First-principles data

formula, functional, band gap energy E_g at room temperature (phonons calculated with r2SCAN) [eV]
chalcopyrite AgAlTe2, "HSE06's gap, shifted by Allen-Heine-Cardona theory (r²SCAN) and a learned potential's expansion (of a structure that only it relaxed)", 1.95